{"formula": "underdense amorphous InGaZnO4 of density 5.53 g/cm³", "case": "O atom (bonded to 1 Ga and 2 Zn; 2.94 Å from the defect) at interstitial H (charge +1; as a hydroxyl; nearest metals Zn at 2.5 Å, In at 2.6 Å, Zn at 2.6 Å, Ga at 2.7 Å and Zn at 2.9 Å)", "xc": "LAK on r2SCAN geometries", "remark": "such values missed their lab check; a learned potential made the glass; the structure isn't a minimum in HSE06; includes a lasting rearrangement of the glass", "¹⁷O QCC (C_Q) [MHz]": 4.89}